Computed values

Q: What does r2SCAN+rVV10 give for Y/Nb co-substituted Pca2₁ ZrO2 (Y on 6.25% of cation sites, Nb on 6.25% of cation sites) (unstressed, disorder represented by a single Zr28Y2Nb2O64 quasirandom cell)?
A: The density is 6.009 g/cm³ and the effective polar phonon frequency is 299 cm-1.

Q: What does LAK + Boltzmann transport with a constant mean free path give for hexagonal La3TiBi5 (P63/mcm) (structure optimized with r2SCAN) (remark: not checked against measurements; without dispersion, so weakly bound layers or chains may lie too far apart)?
A: The transverse orbital magnetoresistance Δρ/ρ (averaged over three axes, with field times mean free path at 100 T nm) is 3.6 %, the transverse orbital magnetoresistance Δρ/ρ (averaged over three axes, with field times mean free path at 1000 T nm) is 63 %, the longitudinal orbital magnetoresistance Δρ/ρ (averaged over three axes, with field times mean free path at 100 T nm) is 2.4 % and the longitudinal orbital magnetoresistance Δρ/ρ (averaged over three axes, with field times mean free path at 1000 T nm) is 35 %.

Task: estimate the a collision-limit estimate on r2SCAN-D4//PBE0-D3(BJ) result for the gas-phase reaction SnPh4 → SnPh3 + Ph (remark: not checked against measurements).
Answer: log10 of an upper bound on the high-pressure rate constant in s⁻¹ (200 °C) -12.8, log10 of an upper bound on the high-pressure rate constant in s⁻¹ (300 °C) -7.1 and log10 of an upper bound on the high-pressure rate constant in s⁻¹ (400 °C) -3.0

Task: estimate the ωB97M-V without VV10//ωB97X-D3(BJ) result for gaseous ReO(OMe) (name: methoxooxorhenium).
Answer: dipole moment 3.89 D

Q: What does ωB97M(2)//PBE0-D3(BJ) give for the gas-phase reaction Zr(NMe2)3(OMe) → ZrH(NMe2)3 + HCHO (remark: not checked against measurements; the saddle lies below the separated products)?
A: The activation enthalpy at 298 K (one step) is 237.5 kJ/mol.

Q: What does collision-limit rate theory on ωB97M-V//ωB97X-D3(BJ) give for the vapor-phase ligand metathesis of NbF5 with AlCl3 giving NbClF4 and AlCl2F (remark: not checked against measurements; no saddle was found, and the real rate may be far lower; the pair may be trapped as a complex)?
A: The log10 of an upper bound on the rate constant in cm³ molecule⁻¹ s⁻¹ (100 °C, high-pressure limit) is -10.0, the log10 of an upper bound on the rate constant in cm³ molecule⁻¹ s⁻¹ (200 °C, high-pressure limit) is -9.8, the log10 of an upper bound on the rate constant in cm³ molecule⁻¹ s⁻¹ (300 °C, high-pressure limit) is -9.7 and the log10 of an upper bound on the rate constant in cm³ molecule⁻¹ s⁻¹ (400 °C, high-pressure limit) is -9.7.

Task: estimate the r2SCAN ΔSCF on r2SCAN+rVV10 geometries result for a Cl atom (bonded to Zr, and to Ru of the surface; one of 2 alike) of intact adsorbed ZrCl4 on adsorbate-free Ru(0001) (surface coverage 0.99 nm⁻²) (remark: not checked against measurements).
Answer: core-level Cl 2p3/2 binding-energy shift (relative to Cl bonded to Zr in gaseous ZrCl4, after adding the adsorbate-free surface's work function) -2.33 eV, initial-state part of the Cl 2p3/2 shift (relative to Cl bonded to Zr in gaseous ZrCl4, after adding the adsorbate-free surface's work function) 0.16 eV and final-state (screening) part of the Cl 2p3/2 shift (relative to Cl bonded to Zr in gaseous ZrCl4, after adding the adsorbate-free surface's work function) -2.49 eV

Q: What does harmonic transition-state theory on RPBE//rev-vdW-DF2 give for SiI2N(CH3)2(ads) → N(CH3)2(ads) + SiI2(ads) on TiSi(210) (Si termination, cell axes b < c < a) (remark: the barrier may be too low, as DFT didn't follow the whole path)?
A: The log10 of the forward rate constant in s⁻¹ (200 °C) is -3.2, the log10 of the forward rate constant in s⁻¹ (300 °C) is -0.6 and the log10 of the forward rate constant in s⁻¹ (400 °C) is 1.3.

Q: What does r2SCAN + defect scattering theory give for a Ni dopant on an Ir site (Ni_Ir) in cubic IrAl (Pm-3m) (remark: not checked against measurements; may not be converged with the cell's size; spin-orbit coupling would change it; it's magnetic in only some functionals)?
A: The residual resistivity in the dilute limit is 9.67 μΩ cm per at.%.

Task: estimate the a mean-field microkinetic model on rev-vdW-DF2 (worse than guessing on published processes) result for thermal ALD of CoSi2 on Si-terminated CoSi2(111) from Co(iPr-amd)2, then Si2Cl6, then H2 (doses: 10 Pa for 2 s then 100 Pa for 10 s then 100 Pa for 10 s, with 5 s purges, iPr-amd: N,N'-diisopropylacetamidinate) (remark: this model missed its lab check; growth from the precursor alone may be false; the precursor already loosens a ligand as it lands; the model has no sink for the precursor's carbon, so any that stays limits growth; saturation is unsure, as dense layers rebuild the surface; self-limited growth, off the film's composition, with solid Si3N4 favoured; growth that counts as self-limited may still rise with the dose).
Answer: net Co growth per cycle (400 °C) 29 atoms/nm² and net Si growth per cycle (400 °C) 0.28 atoms/nm²

Q: What does r2SCAN-D4//PBE0-D3(BJ) give for the gas-phase reaction Hf(NMe2)4(SMe2) → Hf(NMe2)4 + Me2S (remark: not checked against measurements)?
A: The bond dissociation enthalpy at 298 K is 36.7 kJ/mol.

Q: What does ωB97M-V//r2SCAN+rVV10 give for the reaction Mg-O-H* + Hf(NMe2)4 → Mg-O-Hf(NMe2)3* + HNMe2 (next cycle's ligand exchange; following O-H* + MgCp2 → O-Mg(C5H5)* + CpH and then O-Mg(C5H5)* + H2O → O-Mg(OH)* + CpH; the grafted Mg is bonded to two O and one OH of the surface) on α-cristobalite SiO2(101) surface with a single-silanol density of 4.9 nm⁻² (in-plane supercell area 1.63 nm²) (remark: r2SCAN+rVV10 missed its lab check on barriers; a barrierless path may exist; a lower path may exist; other bonds change too; the reference surface relaxed to a lower form)?
A: The activation barrier (from the adsorbed state) is 0.80 eV.

Task: estimate the RPBE//r2SCAN+rVV10 result for the etch step *NbF3 + *F → NbF4(g) (the Nb is an adatom, and takes F from the terrace) on Nb(110) with 7.3 F per nm² on its terrace (1.23 nm² cell) (remark: not checked against measurements; the saddle may be that of another motion).
Answer: activation barrier 0.26 eV and reverse barrier (from the adsorbed products) 0.33 eV

Task: estimate the ωB97M-V//ωB97X-D3(BJ) result for gaseous InBr3(C2H4) (name: tribromo(ethylene)indium) (remark: not checked against measurements).
Answer: vertical ionization energy 10.38 eV, adiabatic ionization energy 9.56 eV, vertical electron affinity 0.63 eV, adiabatic electron affinity 1.97 eV and anion vertical detachment energy 3.22 eV

Q: What does r2SCAN on r2SCAN+rVV10 geometries give for reacted MoO2Cl2 (split into ClMo (on Al), 2 × O (on Al) and Cl (on Al)) on bare Al(111) (coverage 0.91 per nm²) (remark: other products may be lower)?
A: The work function with the adsorbate is 4.94 eV.

Task: estimate the r2SCAN+rVV10 result for (Li, B)-codoped w-ZnO with Li on 16.7% and B on 16.7% of cation sites (unstressed, one Zn32Li8B8O48 SQS, +P to −P along the lowest unconstrained path located, 48 f.u. switched).
Answer: volume per cation site (at the transition state) 21.61 Å³, c/a ratio (at the transition state) 1.619 and calculated band gap (at the transition state) 1.64 eV